## Al (Fm-3m), cleavage through a sheet of Re on Al sites in the (111) plane, 3.63 Re per nm² or 1 per 4 primitive cells of the plane, neutral cell, cut between atomic planes 2.30 Å apart
DFT (r2SCAN) results
rigid separation energy (at a rigid opening of 0.25 Å): 0.197 J/m²
rigid separation energy (at a rigid opening of 0.45 Å): 0.522 J/m²
rigid separation energy (at a rigid opening of 0.51 Å): 0.628 J/m²
rigid separation energy (at a rigid opening of 0.65 Å): 0.873 J/m²
rigid separation energy (at a rigid opening of 0.9 Å): 1.257 J/m²
rigid separation energy (at a rigid opening of 1.4 Å): 1.770 J/m²

## copper (Cu) (Fm-3m, #225), brittle cleavage along a (111) sheet of Pt solutes occupying Cu lattice sites, 1 Pt per 4 primitive in-plane unit cells (planar density 4.52 × 10¹⁴ cm⁻²), electrically neutral cell, fracture plane between layers initially 2.06 Å apart
DFT (r2SCAN) results
rigid separation energy (at a rigid opening of 0.25 Å): 0.297 J/m²
rigid separation energy (at a rigid opening of 0.45 Å): 0.726 J/m²
rigid separation energy (at a rigid opening of 0.65 Å): 1.163 J/m²
rigid separation energy (at a rigid opening of 0.9 Å): 1.641 J/m²
rigid separation energy (at a rigid opening of 1.4 Å): 2.305 J/m²
rigid separation energy (at a rigid opening of 2.2 Å): 2.814 J/m²